DFT results

- alpha-Al2O3 [#167], fluorine–fluorine complex (F_O–F_O), q = -1, S = 1/2, approximately C1 symmetry: PBEsol on HSE06 geometries (remark: this charge is never the stable one) N↑ − N↓ summed over all Al atoms 0.65 electrons, N↑ − N↓ summed over all F atoms 0.05 electrons, N↑ − N↓ summed over all O atoms 0.30 electrons
- Ir monomer on Pt(111): DFT-PBEsol (remark: the same calculation in r2SCAN+rVV10 missed its lab check on barriers) minimum activation energy for surface diffusion by hopping 0.361 eV, surface exchange barrier 1.219 eV
- clean Si(100)-p(2×2) with buckled dimers, gain peak (mostly the C-C stretch of CH3 bonded to C) in the infrared difference spectrum (after less before, reacting groups only, field normal to the surface, 20 cm-1 line width) of the step Hf(NEtMe)4 → Hf(NEtMe)3* + NEtMe*, slab model with a cell area of 1.2 nm²: r²SCAN+rVV10 (remark: the product may have lower forms) vibrational frequency in the harmonic approximation 1070 cm^-1
- a-In–Ga–Zn–O with cation ratio In:Ga:Zn = 3:1:1, In atom (with a share of the trapped electrons; neighbours O at 2.21, 2.23, 2.29 and 2.42 Å; nearest metal In at 3.22 Å; 1.77 Å from the defect) at an O vacancy (charge 0; the missing O was bonded to 4 In; nearest metals In at 1.8 Å, In at 2.1 Å, In at 2.4 Å, In at 2.6 Å and In at 3.8 Å): DFT (r2SCAN) (remark: a learned potential made the glass) increase in s-electron count within the atomic sphere relative to the same atom without the defect 0.13
- amorphous HfSiO4, reaction Hf-O + CH3OH → Hf-OCH3 + H-O of one molecule with one Hf-O bond, at one 2.11 Å bond picked as typical, with the attacked Hf bonded to 6 O, and the leaving O to 1 Si and 2 Hf at angles of 92° and 135° to the bond, at the transition state: r²SCAN+rVV10 (remark: a learned potential made the glass; other bonds change too; the attacked bond doesn't fully break) imaginary vibrational frequency with the remaining glass atoms frozen 491 cm^-1, Hf–O distance for the scissile bond (attacked to departing atom) 2.45 Å, distance of the molecule's oxygen atom from the attacked hafnium atom 2.23 Å, distance between the attacking molecule's oxygen and the transferring hydrogen 1.72 Å, O···H distance (leaving atom to transferred atom) 0.98 Å
- transition state for conversion of MoI4 and CH3OH into Mo(CH3O)I3 and HI by homogeneous vapor-phase protonolysis, on the triplet surface: ωB97X-D3(BJ) absolute frequency of the imaginary mode 780 cm^-1, overall charge on the first reactant's atoms by Hirshfeld (stockholder) partitioning -0.02 e, excess of spin-up over spin-down electrons on the first reactant's atoms 1.95
- GaN, manganese–scandium complex (Mn_Ga–Sc_Ga), charge +2, spin 1, about Cs symmetry, nucleus: Ga with 4 N at 1.92 to 2.06 Å, 3.27 Å from the atom with the most spin, mean of 2 alike: PBEsol on HSE06 geometries (remark: the isotropic part lacks core polarization) Fermi contact term for ⁶⁹Ga 27.6 MHz, ⁶⁹Ga anisotropic hyperfine parameter b (A∥ = a + 2b) 1.99 MHz
- rhombohedral LaAlO3 [#167], tungsten on the aluminum site: DD-RSH-CAM distance between W and its nearest neighbor O in the +3 charge state 1.89 Å, Δr(W) from the lattice site, q = +3 0.00 Å, distance between W and its nearest neighbor O in the +2 charge state 1.88 Å, Δr(W) from the lattice site, q = +2 0.00 Å, distance between W and its nearest neighbor O in the +1 charge state 1.97 Å, Δr(W) from the lattice site, q = +1 0.00 Å
- Ga3AlP4 [P-43m], vanadium (V, which isn't a vacancy) on Al's site, an ordered alloy, in the growth that favours it most, with chemical potentials relative to the elements of -1.72 eV for V and -1.37 eV for Al: r²SCAN with HSE06 band edges (remark: the defect may not keep this charge in a larger cell; not checked against measurements) charge-state +2 formation energy (E_F at the VB maximum) 1.55 eV
- bcc Mo asymmetric Σ75 (3 -4 0)/(2 -11 10) GB, 52.2° misorientation, with interstitial F, site no. 117 of 129 in order of increasing energy from a machine-learning potential, 0.67 solutes per nm²: DFT (r2SCAN) minimum F-Mo distance 2.05 Å, Bader charge on the fluorine solute -0.81 e, atomic volume of the F solute (Voronoi) 11.7 Å3
- Si0.5Ge0.5(100), with OH on each dimer's Si and H on its Ge, on alternate sides of the row, C atom (in C2H4; bonded to 2 H and C, and to Si of the surface) of reacted C2H4 (inserted into a surface Ge-Si bond), coverage 0.82 per nm²: r²SCAN on r²SCAN+rVV10 geometries (remark: one random arrangement of the alloy; other products may be lower) ground-state q_Bader(C) -0.68 e, C Bader charge (core-hole state, incl. hole charge) -1.36 e, increase in the adsorbate's Bader electron population with the core hole (an overestimate of the charge transfer) 0.42
- reaction RuCp2* + O* → Ru(cyclo[CCHCHCHCH])(Cp)* + OH* on Ru(10-15) precovered with 8.9 O per nm², periodic surface cell of 1.69 square nanometres: rev-vdW-DF2 (remark: the layer has a lower arrangement that the search missed; the barrier may be far too high, as the path may not begin at the reactant's lowest pose; the layer rearranges into a higher form than its reference, and a lower one may exist; the search may have missed a lower arrangement of the layer) d_TS(C-H), breaking bond 1.39 Å, H–O distance in the transition state, forming bond 1.33 Å, TS imaginary mode frequency with a frozen slab (absolute value) 1616 cm^-1, q_Bader(ads) at the TS -0.53 e, zero-point vibrational energy correction to the forward reaction barrier -0.06 eV
- CH4_ads → CH3_ads + H_ads on aluminum-terminated NiAl(100): r²SCAN+rVV10//rev-vdW-DF2 (remark: the same calculation in rev-vdW-DF2 missed its lab check) forward activation barrier from the adsorbed reactant 0.95 eV, E_TS relative to the gas-phase reactant 0.84 eV
- the reaction SiCl3N(CH3)2* → N(CH3)2* + SiCl3* on Ni/Si-terminated NiSi(010) (axes b < a < c): harmonic transition-state theory on RPBE//rev-vdW-DF2 (remark: a lower path, on which other bonds change too, may exist; only an estimate, as no saddle converged) log10 k_b (s⁻¹ per site, unit coverages) at 300 °C 0.5, log10 of the reactive sticking coefficient at 300 °C -16.7
- fluorinated monoclinic ZrO2(001), with 7.5 bridging F per nm², etch step HBr(g) → Br (on 1 Zr) + H (on 1 O) (HBr splitting its H-Br bond, starting over Zr and O), lateral cell size: 1.07 nm²: HSE06-D3(BJ)//r²SCAN+rVV10 computed thin-slab bandgap (before the etch step, surface states included) 5.55 eV, slab HOMO energy vs. vacuum before the reaction step -8.92 eV, E_LUMO (slab, before reaction, vs. vacuum) -3.36 eV, computed energy gap E_g of the thin slab with its surface states after reaction, before product desorption 4.12 eV
- α-cristobalite SiO2(101) with 4.9 single silanols per nm², reaction O-SiHMe(OEt)* + O3 → O-SiH(OEt)(OOOMe)* (oxidant's insertion; following O-H* + SiHMe(OEt)2 → O-SiHMe(OEt)* + EtOH; the grafted Si is bonded to one O of the surface), 1.63 nm² cell: transition-state theory on HSE06-D3(BJ)//r²SCAN+rVV10 (remark: not checked against measurements; a lower path may exist; one determinant describes ozone poorly) log10 of the rate in s⁻¹ per unoccupied site for gas-phase reactant at 1 Torr crossing the barrier at 100 °C -10.8, log10 of the rate in s⁻¹ per unoccupied site for gas-phase reactant at 1 Torr crossing the barrier at 200 °C -8.1, log10 of the rate in s⁻¹ per unoccupied site for gas-phase reactant at 1 Torr crossing the barrier at 300 °C -6.3, log10 of the rate in s⁻¹ per unoccupied site for gas-phase reactant at 1 Torr crossing the barrier at 400 °C -5.1, log10[k(100 °C)/s⁻¹], starting from the adsorbed state -2.8, log10[k(200 °C)/s⁻¹], starting from the adsorbed state 0.2
- the aqueous cleavage of the Ge-Si bond of GeH2F-SiH3 (a cluster model of SiGe) by HF2⁻, 3 further explicit waters, etchant at 1 mol/L, associative path: r²SCAN-D4/SMD//B3LYP-D4 (remark: this method missed its lab check; in ωB97M-V/SMD it lies below a neighboring minimum, so is no barrier from that side) Gibbs free energy of the third transition state (Ge–F bond formation with 2 H transfers) relative to the separated reactants at 25 °C 140.3 kJ/mol
- gas-phase insertion reaction of GeH2 with SiH2Cl2 giving GeH3SiHCl2: PBE0-D3(BJ)//ωB97X-D3(BJ) (remark: the same calculation in ωB97M-V missed its lab check on activation energies; a lower saddle may exist) enthalpy barrier at 298 K with respect to the free reactants on the singlet potential energy surface -36.4 kJ/mol
- intermediate of hydrolytic Ge-Si bond cleavage by water in GeF3-SiH3 (SiGe cluster) in aqueous solution, 3 further explicit waters, in pure water, associative path; at this point: adduct: B3LYP-D4/C-PCM length of the new Ge-O bond 1.826 Å, ∠(new ligand–central atom–leaving group) 129 degrees
- monolayer of MoS2, then modified (S replaced by 2 O: 2.9 per nm²), recoil ejection of SO from the surface, SO recoiling as a unit along the outward normal, bound to the surface by 2 S–O bonds, its S initially 0.87 Å below the uppermost atom, 1.40 nm² supercell at 0 K: PBEsol on r²SCAN geometries (remark: not checked against measurements) unrelaxed binding energy of SO (cost of removal as a neutral unit, all atoms fixed) 3.66 eV
- amorphous In-Zn oxide (In:Zn = 5:1), O atom (neighbours Zn at 2.06 Å (which has 5 O), In at 2.15 Å (5 O), In at 2.24 Å (6 O), In at 2.40 Å (5 O); 3.84 Å from the defect) at an O vacancy (charge 0; the missing O was bonded to 4 In; nearest metals In at 1.8 Å, In at 2.0 Å, In at 2.8 Å, In at 2.8 Å and In at 3.7 Å), 1 eV broadening, energy scale calibrated to ZnO's measured peak: LAK with a full core hole on r²SCAN geometries (remark: not checked against measurements; a learned potential made the glass; the structure isn't a minimum in HSE06; it may ionize in a larger cell; includes a lasting rearrangement of the glass) O K-edge XAS peak cross-section (1st of 3 peaks) 0.94 Mb, oxygen K-edge photoabsorption cross section at peak 2 of 3 0.86 Mb, maximum cross-section of the 3rd of 3 peaks in the O K-edge absorption spectrum 0.75 Mb
- GaAs [#216], P on Ga's site at the Ga core of the 90° Shockley partial, Burgers vector 1/6⟨112⟩, line along ⟨110⟩, glide plane (111), core structure: glide set, with the double-period reconstruction, one defect per 16.0 Å of line: HSE06 on r²SCAN geometries (remark: the same calculation in r2SCAN missed its lab check in Si) E_b to the dislocation (q = 0, E_b > 0 attractive) 1.60 eV
- TiN/o-ZrO2/TiN stack in short circuit ((001)-oriented Pca2_1 film, Ti-terminated (111) electrodes), 8 cation planes thick, rock-salt TiN strained to fit the film, abrupt single-domain model, polarization counted from cubic fluorite, with 1/2 N added for each outermost cation at its top interface, at the bottom electrode: r²SCAN+rVV10 (remark: this method missed its lab check; a band edge is near the Fermi level in r2SCAN+rVV10, so carriers may spill into the film; electrons in the film probably pin an interface's barrier; includes any change in the interface's bonding) n-type SBH difference between polarization states (away from minus toward the electrode) 0.67 eV
- the reaction Si3H8* → SiH3SiH2SiH2* + H* on Ni-terminated δ-Ni2Si(100) (axes b < a < c) precovered with 13.4 Si per nm², 1.05 nm² cell: rev-vdW-DF2 (remark: the surface itself rearranges) d_TS(Si-H), breaking bond 1.73 Å, TS imaginary mode frequency with a frozen slab (absolute value) 163 cm^-1, q_Bader(ads) at the TS -0.26 e, zero-point vibrational energy correction to the forward reaction barrier -0.05 eV